At the LDA level, ZrSnS3Se (Cm) shows a density of states within about 0.2 eV of the Fermi level of 0.201 states/eV per atom.
At the r2SCAN level, the (010) surface of MgPt2Si2 (C2/m) (13.7 Å film) shows a density of states within about 0.2 eV of the Fermi level of 0.307 states/eV per atom.
According to PBEsol, tetragonal ZrYGe (100) (P4/nmm) (16.5-Å-thick slab) has a density of states within about 0.2 eV of the Fermi level of 1.056 states/eV per atom.
At the HSE12s level, tetragonal Ti₃WC₄ (100) (I4/mmm) (6.4-Å-thick slab) shows a density of states within about 0.2 eV of the Fermi level of 0.192 states/eV per atom.
According to PBEsol, rhombohedral GaZn₂CuY₄ (112̄0) (R3̄m) (9.9-Å-thick slab) has a density of states within about 0.2 eV of the Fermi level of 1.060 states/eV per atom.
At the r2SCAN level, monoclinic RhLaGe (001) (C2/m) (15.6-Å-thick slab) shows a density of states within about 0.2 eV of the Fermi level of 0.486 states/eV per atom.
At the TASK level, tetragonal PdSrSb (100) (I4₁md) (6.7-Å-thick slab) (remark: doubtful) shows a density of states within about 0.2 eV of the Fermi level of 0.638 states/eV per atom.
According to PBEsol, Co2N (P-31m) has a density of states within about 0.2 eV of the Fermi level of 0.991 states/eV per atom.
At the r2SCAN level, tetragonal Ir₂LaGeP (100) (P4/nmm) (8.3-Å-thick slab) shows a density of states within about 0.2 eV of the Fermi level of 0.550 states/eV per atom.
At the TM level, a thin (100)-oriented layer of Bi₃Pd₂Sr₂ (thickness: approx. 11 Å, indexing: ordered cell, substitution: Sb for outermost Bi) shows a density of states within about 0.2 eV of the Fermi level of 0.304 states/eV per atom.
According to HSE06, tetragonal Ru₂HfSi₂ (100) (I4/mmm) (8.1-Å-thick slab) has a density of states within about 0.2 eV of the Fermi level of 0.337 states/eV per atom.
At the HISS level, orthorhombic Mo₂WNb (100) (Immm) (6.3-Å-thick slab) shows a density of states within about 0.2 eV of the Fermi level of 0.579 states/eV per atom.